Calculated properties

Calculations on Be6Cu2Pd (space group Imma, no. 74) with r2SCAN+rVV10 yield a density of 5.77 g/cm3, a formation energy ΔE_cp relative to the most competing phases of 12 meV atom⁻¹, a crystal binding energy relative to isolated atoms of 4.24 eV per atom and a density of states at the Fermi level of 0.21 per eV per atom. Calculations on Hf7MgS12 (space group C2/m, no. 12) (without spin polarization) with r2SCAN meta-GGA yield a density of 6.81 g/cm3, a crystal binding energy relative to isolated atoms of 5.83 eV per atom and a density of states at the Fermi level of 0.425 per eV per atom. With r2SCAN meta-GGA, we obtain for Al12Ru4Y3 (space group P6_3/mmc, no. 194) a density of 5.21 g/cm3, a formation energy ΔE_cp relative to the most competing phases of -21 meV atom⁻¹, a crystal binding energy relative to isolated atoms of 4.96 eV per atom and a density of states at the Fermi level of 0.39 per eV per atom. With r2SCAN meta-GGA, we obtain for CuPdBa6 (space group P-31c, no. 163) a density of 4.00 g/cm3, a formation energy ΔE_cp relative to the most competing phases of 36 meV atom⁻¹, a crystal binding energy relative to isolated atoms of 2.68 eV per atom and a density of states at the Fermi level of 0.77 per eV per atom. Calculations on La6AgSb5 (space group C2/m) with r2SCAN meta-GGA yield a density of 6.16 g/cm3, a formation energy ΔE_cp relative to the most competing phases of 47 meV atom⁻¹, a crystal binding energy relative to isolated atoms of 4.54 eV per atom and a density of states at the Fermi level of 0.52 per eV per atom. Calculations on TaSeCl (space group F-43m, no. 216) with vdW-DF-cx yield a density of 7.60 g/cm3, a formation energy ΔE_cp relative to the most competing phases of 97 meV atom⁻¹ and a density of states at the Fermi level of 0.47 per eV per atom. With r2SCAN+rVV10, we obtain for orthorhombic SnAg3 a density of 9.95 g/cm3, a formation energy ΔE_cp relative to the most competing phases of -1 meV atom⁻¹, a crystal binding energy relative to isolated atoms of 3.24 eV per atom and a density of states at the Fermi level of 0.26 per eV per atom. When it is measured, the density is 9.93 g/cm³ (Cu3Ti type (oP8)). Calculations on Pd15Ni6Tc23 (space group Pm, no. 6) with r2SCAN meta-GGA yield a density of 11.44 g/cm3, a formation energy ΔE_cp relative to the most competing phases of 37 meV atom⁻¹, a crystal binding energy relative to isolated atoms of 5.37 eV per atom and a density of states at the Fermi level of 0.78 per eV per atom. Calculations on RbTaSe2 (space group P63/mmc) with r2SCAN+rVV10 yield a density of 7.52 g/cm3, a formation energy ΔE_cp relative to the most competing phases of 118 meV atom⁻¹ and a crystal binding energy relative to isolated atoms of 4.67 eV per atom. Calculations on K4Sc14S21 (space group Cm) with r2SCAN meta-GGA yield a density of 2.71 g/cm3, a formation energy ΔE_cp relative to the most competing phases of 24 meV atom⁻¹, a crystal binding energy relative to isolated atoms of 5.24 eV per atom and a density of states at the Fermi level of 0.29 per eV per atom. With r2SCAN meta-GGA, we obtain for ScP2O2N3 (space group P2_1/c, no. 14) a density of 3.54 g/cm3 and a crystal binding energy relative to isolated atoms of 5.62 eV per atom. With r2SCAN meta-GGA, we obtain for Tc12Re12ZrGe4 (space group I-43m, no. 217) a density of 14.46 g/cm3, a formation energy ΔE_cp relative to the most competing phases of 111 meV atom⁻¹, a crystal binding energy relative to isolated atoms of 6.45 eV per atom and a density of states at the Fermi level of 0.66 per eV per atom. Calculations on Nb2TaN3 (space group P-62m, no. 189) with r2SCAN meta-GGA yield a density of 9.88 g/cm3, a formation energy ΔE_cp relative to the most competing phases of 8 meV atom⁻¹, a crystal binding energy relative to isolated atoms of 7.21 eV per atom and a density of states at the Fermi level of 0.09 per eV per atom. With r2SCAN meta-GGA, we obtain for SrLa3Ta2V2O12 (space group P1) a density of 7.50 g/cm3, a formation energy ΔE_cp relative to the most competing phases of 34 meV atom⁻¹ and a crystal binding energy relative to isolated atoms of 6.89 eV per atom. With r2SCAN meta-GGA, we obtain for Hf6Ra2N9 (space group P-1, no. 2) a density of 10.60 g/cm3, a formation energy ΔE_cp relative to the most competing phases of -13 meV atom⁻¹, a crystal binding energy relative to isolated atoms of 6.65 eV per atom and a density of states at the Fermi level of 0.21 per eV per atom. With r2SCAN meta-GGA, we obtain for IrOs3Y2 (space group R-3m, no. 166) a density of 14.53 g/cm3, a formation energy ΔE_cp relative to the most competing phases of 31 meV atom⁻¹, a crystal binding energy relative to isolated atoms of 7.07 eV per atom and a density of states at the Fermi level of 0.77 per eV per atom. Calculations on Ag2SnCl4 (space group I4/mmm) with r2SCAN+rVV10 yield a density of 4.63 g/cm3 and a crystal binding energy relative to isolated atoms of 3.00 eV per atom. With r2SCAN meta-GGA, we obtain for Zr3N2Se2 (space group P6_3/mmc, no. 194) a density of 6.31 g/cm3, a formation energy ΔE_cp relative to the most competing phases of 146 meV atom⁻¹, a crystal binding energy relative to isolated atoms of 6.18 eV per atom and a density of states at the Fermi level of 0.11 per eV per atom. With r2SCAN meta-GGA, we obtain for Nb2GeB3 (space group Cmcm, no. 63) a density of 7.39 g/cm3, a formation energy ΔE_cp relative to the most competing phases of 95 meV atom⁻¹, a crystal binding energy relative to isolated atoms of 6.47 eV per atom and a density of states at the Fermi level of 0.32 per eV per atom. Calculations on SnNi6W (space group Pmm2, no. 25) with r2SCAN meta-GGA yield a density of 11.30 g/cm3, a formation energy ΔE_cp relative to the most competing phases of 51 meV atom⁻¹, a crystal binding energy relative to isolated atoms of 4.95 eV per atom and a density of states at the Fermi level of 0.77 per eV per atom. Calculations on Tl2Te (space group P6_3/mmc, no. 194) with r2SCAN+rVV10 yield a density of 8.39 g/cm3, a formation energy ΔE_cp relative to the most competing phases of 37 meV atom⁻¹, a crystal binding energy relative to isolated atoms of 2.71 eV per atom and a density of states at the Fermi level of 0.05 per eV per atom. As measured, Tl2Te (C2/c) has a cohesive energy of 2.22 eV per atom (heats of formation). With r2SCAN meta-GGA, we obtain for CsKGa2O(BO3)2 (space group P-31c) a density of 3.61 g/cm3, a formation energy ΔE_cp relative to the most competing phases of 18 meV atom⁻¹ and a crystal binding energy relative to isolated atoms of 5.35 eV per atom. With r2SCAN meta-GGA, we obtain for GaMg4AgY3K3Se3S9 (space group P1, no. 1) a density of 3.27 g/cm3, a formation energy ΔE_cp relative to the most competing phases of 26 meV atom⁻¹ and a crystal binding energy relative to isolated atoms of 4.28 eV per atom. Calculations on Sn6Fe6Sc (space group P6/mmm, no. 191) with r2SCAN meta-GGA yield a density of 8.16 g/cm3, a formation energy ΔE_cp relative to the most competing phases of 51 meV atom⁻¹, a crystal binding energy relative to isolated atoms of 4.03 eV per atom and a density of states at the Fermi level of 0.45 per eV per atom. With r2SCAN meta-GGA, we obtain for Al2Fe3Si3 (space group P-1, no. 2) a density of 5.31 g/cm3, a formation energy ΔE_cp relative to the most competing phases of -12 meV atom⁻¹ and a crystal binding energy relative to isolated atoms of 4.69 eV per atom. Calculations on NbCuF8 (space group C2/m, no. 12) with r2SCAN+rVV10 yield a density of 3.59 g/cm3, a formation energy ΔE_cp relative to the most competing phases of 30 meV atom⁻¹ and a crystal binding energy relative to isolated atoms of 4.47 eV per atom. With r2SCAN+rVV10, we obtain for Ba7OTe6 (space group R-3, no. 148) a density of 5.21 g/cm3, a formation energy ΔE_cp relative to the most competing phases of 135 meV atom⁻¹ and a crystal binding energy relative to isolated atoms of 4.47 eV per atom. Calculations on AlPtNb (space group Imma, no. 74) with r2SCAN meta-GGA yield a density of 11.08 g/cm3, a formation energy ΔE_cp relative to the most competing phases of 22 meV atom⁻¹, a crystal binding energy relative to isolated atoms of 6.03 eV per atom and a density of states at the Fermi level of 0.31 per eV per atom. With r2SCAN meta-GGA, we obtain for Tc3Zr4BaSb (space group P4/nmm, no. 129) a density of 7.31 g/cm3, a formation energy ΔE_cp relative to the most competing phases of 10 meV atom⁻¹, a crystal binding energy relative to isolated atoms of 5.71 eV per atom and a density of states at the Fermi level of 0.66 per eV per atom. Calculations on Ba4As2Te (space group Cc, no. 9) with r2SCAN+rVV10 yield a density of 5.34 g/cm3, a formation energy ΔE_cp relative to the most competing phases of -43 meV atom⁻¹ and a crystal binding energy relative to isolated atoms of 4.11 eV per atom. With vdW-DF3-opt2, we obtain for Tl5GeS4 (space group C2/m, no. 12) a density of 6.76 g/cm3 and a formation energy ΔE_cp relative to the most competing phases of 106 meV atom⁻¹. With r2SCAN+rVV10, we obtain for Sn2MgAg2Cl8 (space group P-1, no. 2) a density of 4.09 g/cm3, a formation energy ΔE_cp relative to the most competing phases of 38 meV atom⁻¹ and a crystal binding energy relative to isolated atoms of 3.21 eV per atom.